Task: estimate the r²SCAN result for H at the Σ13 (320) symmetric tilt grain boundary about [001] in fcc Cu (one impurity atom per 0.69 nm²) (remark: only its sign was checked against measurements).
Answer: solute-induced change in the work of separation per solute atom in the Rice-Wang model, lowest-energy site on either fracture surface (negative = embrittling) -0.46 eV and change in the Griffith work of interfacial separation due to the solute (most stable site on either fracture surface) -0.11 J m⁻²

Task: estimate the r²SCAN result for the bcc Mo Σ11 (332)[1$\bar{1}$0] symmetric tilt grain boundary containing O (one impurity atom per 0.93 nm²) (remark: only its sign was checked against measurements).
Answer: solute-induced change in the work of separation per solute atom in the Rice-Wang model, lowest-energy site on either fracture surface (negative = embrittling) -1.21 eV and change in the Griffith work of interfacial separation due to the solute (most stable site on either fracture surface) -0.21 J m⁻²

Q: What does RPBE give for Ti at the (11-24)[1-100] symmetric tilt grain boundary in hcp Ru (one solute atom per 0.65 nm²) (remark: only its sign in r2SCAN was checked against measurements)?
A: The solute-induced change in the work of separation per solute atom in the Rice-Wang model, lowest-energy site on either fracture surface (negative = embrittling) is -0.38 eV.